Q: What does transition-state theory on HSE06-D3(BJ)//r2SCAN+rVV10 with a CCSD(T) cluster correction give for the etch step (*CH2)(*O)2SiF + CH3F(g) → (*CH2)(*O)SiF2 + *OCH3 (CH3F breaking the Si-O back bond; CH2 in place of one of the site's O neighbours) on (101) surface of α-cristobalite SiO2 with a single-silanol density of 4.9 nm⁻² (1.63 nm² surface cell) (remark: r2SCAN+rVV10 missed its lab check on barriers; a lower path may exist)?
A: The base-10 logarithm of the reaction rate in s⁻¹ per unoccupied site, starting from the gaseous reactant at 1 Torr and 25 °C is -53.9, the base-10 logarithm of the reaction rate in s⁻¹ per unoccupied site, starting from the gaseous reactant at 1 Torr and 250 °C is -30.2, the base-10 logarithm of the reaction rate in s⁻¹ per unoccupied site, starting from the gaseous reactant at 1 Torr and 600 °C is -17.3, the log10 of the elementary-step rate constant in s⁻¹ from the adsorbed state at T = 25 °C is -49.8, the log10 of the elementary-step rate constant in s⁻¹ from the adsorbed state at T = 250 °C is -23.7 and the log10 of the elementary-step rate constant in s⁻¹ from the adsorbed state at T = 600 °C is -9.8.

Q: What does HSE06 on r2SCAN geometries give for a Ga atom (bonded to 4 O at 1.81 to 1.89 Å) in amorphous In-Ga-Zn-O (In:Ga:Zn = 2:1:3) (pristine, quenched model 6) (remark: such values missed their lab check; a learned potential made the glass)?
A: The C_Q(⁷¹Ga) is 16.1 MHz.

Q: What does BEEF-vdW on rev-vdW-DF2 geometries give for an ordered monolayer of the phosphonic acid C10H6F17O3P (R-PO(OH)2 → RPO3H* + H*, R = 1H,1H,2H,2H-perfluorodecyl, H* on a surface anion) on bare (1-102) surface of α-Al2O3 (remark: this kind of calculation missed its lab check; at one density or more, protons moved, so the layer isn't quite the equation's product)?
A: The optimal packing density among 2.05, 2.74 and 3.08 (lowest energy per molecule) is 2.74 molecules/nm².

Q: What does r²SCAN give for an extra Cu atom in amorphous TiN (relaxed from the largest voids, mean over sites) (remark: this method missed its lab check; a learned potential made the glass; single hops understate the barrier to diffusion)?
A: The min E_m (single hop) is 1.23 eV.

Q: What does r2SCAN+rVV10 give for Hf0.5Zr0.5O2:Sc (Pca2₁, 12.5% cation-site substitution, 3.12% of O sites vacant for charge balance) (Hf14Zr14Sc4O62 SQS (one configuration), (001) film strained biaxially by 0%, collective polarization reversal with role reversal of polar and spacer layers) (remark: this method missed its lab check; real films switch at far lower fields)?
A: The intrinsic coercive field from max. dE/dP along the path, forward switching is 6.1 MV/cm and the intrinsic E_c from the steepest slope of the path (backward) is 4.5 MV/cm.

Task: estimate the HSE06 result for Sc_Hf in o-HfO2 in No. 29 (charge +1, spin 1, about C1 symmetry, nucleus: Hf with 7 O at 2.09 to 2.22 Å, 2.14 Å from the atom with the most spin) (remark: a lower, rearranged state exists; the electron may be partly the host's own; the isotropic part lacks core polarization).
Answer: ¹⁷⁷Hf A-tensor eigenvalue of smallest magnitude -9.88 MHz, ¹⁷⁷Hf A-tensor eigenvalue of intermediate magnitude -10.2 MHz and principal component of A(¹⁷⁷Hf) with the largest absolute value -11.3 MHz

Task: estimate the r2SCAN ΔSCF on HSE06 geometries result for an added Cl atom (bonded to 1 Si at 2.06 Å; 1.4 Å into the amorphous SiO2 from the Si0.75Ge0.25/SiO2 interface at the channel's lower face) at a Si dangling bond (backed by two Ge and one O) with added Cl (charge 0; 0.5 Å into the amorphous SiO2 from the Si0.75Ge0.25/SiO2 interface at the channel's lower face) in a stack of HfO2/SiO2 on Si0.75Ge0.25(001) strained to Si (remark: atoms' shifts narrowly missed their lab check; one small model of the interface; the alloy is an ordered stand-in).
Answer: Cl 2p3/2 line position on the binding-energy scale (Si0.75Ge0.25 VBM at zero, calibrated to one measured line) 199.30 eV

Task: estimate the rev-vdW-DF2 result for an adlayer of RuCp on Al/Ru-terminated RuAl(110) (surface cell area 1.77 nm²) (remark: not checked against measurements).
Answer: mean formation energy per adsorbate at 3.9 per nm², against Ru(s), CH4(g) and H2(g) 5.29 eV

Task: estimate the optB88-vdW//rev-vdW-DF2 result for the decomposition of adsorbed Ti(CH3)Cl3 to adsorbed Ti(CH2)Cl3 and adsorbed H on aluminum-terminated Al3Ti(110) with 17.1 preadsorbed aluminum atoms per square nanometer (surface cell area 1.4 nm²) (remark: the same calculation in rev-vdW-DF2 missed its lab check on clean surfaces' barriers; the clean surface was searched harder than the layer; DFT didn't follow the whole path).
Answer: ΔΔE_TS (covered − clean, each vs. gas phase) 0.75 eV

Q: What does rev-vdW-DF2 give for SiH3SiH2SiH2 on Si-terminated IrSi(011) (cell axes b < a < c) pre-covered with 5.1 F/nm² (surface cell area 1.57 nm²)?
A: The net QTAIM charge on the adsorbate is 0.84 e, the work function shift upon adsorption is -0.64 eV and the highest adsorbate normal-mode frequency (harmonic approximation) is 2186 cm-1.

Task: estimate the HSE06 result for the N_O–H_i center in A-La2O3 (+1 charge state, spin-1/2, at the O site with 6 La neighbors at an average distance of 2.73 Å, near-C1 symmetry) (remark: this charge is never the stable one).
Answer: integrated spin density summed over all H sites 0.06 electrons, integrated spin density summed over all La sites 0.03 electrons, integrated spin density summed over all N sites 0.80 electrons and integrated spin density summed over all O sites 0.12 electrons

Q: What does r2SCAN+rVV10 give for free-standing 2H-MoSe2 monolayer with an adsorbed B atom (remark: the same atoms are lower as another defect; such values missed their lab check)?
A: The trap level E_t − E_v (+/2+) is -0.58 eV, the trap depth E_c − E_t (+/2+) is 2.15 eV, the (+2/+1) charge transition level relative to the vacuum level is -6.16 eV, the trap level E_t − E_v (0/+) is 0.76 eV, the trap depth E_c − E_t (0/+) is 0.81 eV and the (+1/0) charge transition level relative to the vacuum level is -4.82 eV.

Q: What does HISS give for W_C in C in No. 227 (N↑ − N↓ equivalent to 1 μB at q = -1 and 0 μB at q = -2, higher-lying local minimum at q = -1) (remark: from an extrapolated curve; such barriers missed their lab check, and real ones can be far lower)?
A: The classical electron trapping barrier from configuration-coordinate potential energy curves, defect charge -1 before capture is 1.83 eV.

Q: What does PBE0-D3(BJ)//ωB97X-D3(BJ) give for the formation of W(OH)F5 from WOF4 and HF via gas-phase addition (remark: not checked against measurements)?
A: The heat of reaction ΔH at 298 K is -40.7 kJ/mol.

Q: What does PBEsol on r2SCAN geometries give for Ca impurity in Mo3Si in No. 223 (Δμ_i ≤ 0 and vacancy E_f ≥ 0 as the only bounds on the rich limits, no limits from other compounds) (remark: the same calculation in r2SCAN missed its lab check)?
A: The equilibrium E_a for Mo-vacancy-assisted diffusion from the ground-state site, Mo-rich is 4.98 eV and the equilibrium activation energy Q for diffusion via Mo vacancies in the Si-rich limit, measured from its lowest-energy site is 4.49 eV.

Task: estimate the LAK on r2SCAN geometries result for Ge-substituted GaSb (F-43m, 1.56% Ge occupancy on the Sb site, 2.7×10²⁰ cm⁻³) (neutral dopants in a periodic supercell, lattice constants fixed at the undoped r2SCAN+rVV10 values, without SOC) (remark: the same calculation in HSE06 missed its lab check).
Answer: computed doping-induced band gap change between the host-like band edges -0.022 eV